DFT results

At the rev-vdW-DF2 level, a 5-atom W cluster on bare AlN(10-10) (unreacted with the surface) (remark: the same calculation in r2SCAN+rVV10 missed its lab check; a larger cell may hold a lower, longer shape) shows an energy of the heaped or upright form less the flat-lying form of 0.58 eV.
At the GGA-PBEsol level, Ir_4 on clean TaC(100) (unreacted with the surface) (remark: the same calculation in r2SCAN+rVV10 missed its lab check) shows an energy of the heaped or upright form less the flat-lying form of 0.46 eV.
According to r2SCAN+rVV10, a 6-atom Bi cluster on Si(100)-(2×1), with one H on each dimer atom (unreacted with the surface) (remark: this method missed its lab check; the flat form isn't level) has an energy of the heaped or upright form less the flat-lying form of -1.96 eV.
According to GGA-PBEsol, a cluster of 3 Mo atoms on the bare (010) surface of α-MoO3 (unreacted with the surface) (remark: the same calculation in r2SCAN+rVV10 missed its lab check; an atom lies within the surface) has an energy of the heaped or upright form less the flat-lying form of -0.32 eV.
According to rev-vdW-DF2, an adsorbed copper cluster of 6 atoms on single-layer MoS2 (unreacted with the surface) (remark: the same calculation in r2SCAN+rVV10 missed its lab check) has an energy of the heaped or upright form less the flat-lying form of -0.16 eV.
At the r2SCAN+rVV10 level, 2-atom Au nanocluster on adsorbate-free beta-Si3N4(0001) (unreacted with the surface) (remark: this method missed its lab check; the surface is metastable, as it has a lower form; the flat form isn't level) shows an energy of the heaped or upright form less the flat-lying form of 0.82 eV.
According to GGA-PBEsol, Rh_2 on clean MgO(100) (unreacted with the surface) (remark: the same calculation in r2SCAN+rVV10 missed its lab check) has an energy of the heaped or upright form less the flat-lying form of 0.49 eV.
According to GGA-PBEsol, a 5-atom Ir cluster on α-cristobalite SiO2(101) with 4.9 single silanols per nm² (unreacted with the surface) (remark: the same calculation in r2SCAN+rVV10 missed its lab check; may include a change of the surface itself; rests on an intact structure that is metastable against reacting with the surface; the flat form isn't level) has an energy of the heaped or upright form less the flat-lying form of 0.07 eV.
According to GGA-PBEsol, a 2-atom Ru cluster on TiN(111), with a full layer of O in the places of the next N, and H on one O in three (unreacted with the surface) (remark: the same calculation in r2SCAN+rVV10 missed its lab check; rests on an intact structure that is metastable against reacting with the surface; an idealized termination) has an energy of the heaped or upright form less the flat-lying form of -0.12 eV.
At the r2SCAN+rVV10 level, a supported Al_5 cluster on θ-TaN(0001) terminated by a complete NH layer at the next N positions (unreacted with the surface) (remark: this method missed its lab check; the program warned about an electronic state; the slab's magnetism may be an artefact; an idealized termination; the flat form isn't level) shows an energy of the heaped or upright form less the flat-lying form of -2.30 eV.
According to GGA-PBEsol, an adsorbed indium cluster of 5 atoms on graphene (unreacted with the surface) (remark: the same calculation in r2SCAN+rVV10 missed its lab check) has an energy of the heaped or upright form less the flat-lying form of -0.15 eV.
At the rev-vdW-DF2 level, a 5-atom tungsten cluster supported on hydroxylated α-Al2O3(0001) bearing 15.3 bridging OH per square nanometre (unreacted with the surface) (remark: the same calculation in r2SCAN+rVV10 missed its lab check; may include a change of the surface itself; rests on an intact structure that is metastable against reacting with the surface) shows an energy of the heaped or upright form less the flat-lying form of -4.36 eV.
According to GGA-PBEsol, 5-atom Ag nanocluster on adsorbate-free beta-Mo2N(001) (unreacted with the surface) (remark: the same calculation in r2SCAN+rVV10 missed its lab check) has an energy of the heaped or upright form less the flat-lying form of 1.80 eV.
At the r2SCAN+rVV10 level, Pt_5 on clean GaN(10-10) (unreacted with the surface) (remark: this method missed its lab check; a larger cell may hold a lower, longer shape) shows an energy of the heaped or upright form less the flat-lying form of 0.19 eV.
At the rev-vdW-DF2 level, a 5-atom Ru cluster on bare monoclinic HfO2(-111) (unreacted with the surface) (remark: the same calculation in r2SCAN+rVV10 missed its lab check) shows an energy of the heaped or upright form less the flat-lying form of -1.15 eV.
At the GGA-PBEsol level, an adsorbed manganese cluster of 3 atoms on single-layer WSe2 (unreacted with the surface) (remark: the same calculation in r2SCAN+rVV10 missed its lab check; the heaped form may be barely stable, or a saddle) shows an energy of the heaped or upright form less the flat-lying form of -0.36 eV.
According to GGA-PBEsol, a 2-atom Ir cluster on Ru(0001) (unreacted with the surface) (remark: the same calculation in r2SCAN+rVV10 missed its lab check) has an energy of the heaped or upright form less the flat-lying form of 3.17 eV.
According to r2SCAN+rVV10, Mo cluster with 5 atoms on Cu(111) (unreacted with the surface) (remark: this method missed its lab check) has an energy of the heaped or upright form less the flat-lying form of 0.29 eV.
At the r2SCAN+rVV10 level, a 6-atom Cu cluster on monolayer MoTe2 (unreacted with the surface) (remark: this method missed its lab check) shows an energy of the heaped or upright form less the flat-lying form of -0.13 eV.
According to rev-vdW-DF2, a 4-atom Mo cluster on bare Si0.5Ge0.5(100), with buckled dimers (p(2×2)) (unreacted with the surface) (remark: the same calculation in r2SCAN+rVV10 missed its lab check; may include a change of the surface itself; an atom lies within the surface; a much lower form may have been missed; rests on an intact structure that is metastable against reacting with the surface; the heaped form may be barely stable, or a saddle; the flat form isn't level) has an energy of the heaped or upright form less the flat-lying form of 0.69 eV.
At the HSE06+D3(BJ)//r2SCAN+rVV10 level, an adsorbed tantalum cluster of 2 atoms on single-layer WS2 (unreacted with the surface) (remark: the same calculation in r2SCAN+rVV10 missed its lab check; a much lower form may have been missed; rests on an intact structure that is metastable against reacting with the surface; the heaped form may be barely stable, or a saddle) shows an energy of the heaped or upright form less the flat-lying form of 1.55 eV.
According to HSE06+D3(BJ)//r2SCAN+rVV10, Co4 adsorbed on single-layer 1T-PtSe2 (unreacted with the surface) (remark: the same calculation in r2SCAN+rVV10 missed its lab check; rests on an intact structure that is metastable against reacting with the surface; the program warned about an electronic state; the heaped form may be barely stable, or a saddle; the flat form isn't level) has an energy of the heaped or upright form less the flat-lying form of 0.05 eV.
At the r2SCAN+rVV10 level, a 6-atom Ta cluster on W(110) (unreacted with the surface) (remark: this method missed its lab check) shows an energy of the heaped or upright form less the flat-lying form of 1.34 eV.
At the GGA-PBEsol level, Ti cluster with 6 atoms on Mo(110) (unreacted with the surface) (remark: the same calculation in r2SCAN+rVV10 missed its lab check) shows an energy of the heaped or upright form less the flat-lying form of 1.88 eV.
According to r2SCAN+rVV10, Ni cluster with 4 atoms on Al(111) (unreacted with the surface) (remark: this method missed its lab check; a larger cell may hold a lower, longer shape; rests on an intact structure that is metastable against reacting with the surface) has an energy of the heaped or upright form less the flat-lying form of 1.01 eV.
According to GGA-PBEsol, Cu_5 on 2D hexagonal BN (monolayer) (unreacted with the surface) (remark: the same calculation in r2SCAN+rVV10 missed its lab check; the flat form may be barely stable, or a saddle; the flat form isn't level) has an energy of the heaped or upright form less the flat-lying form of -0.29 eV.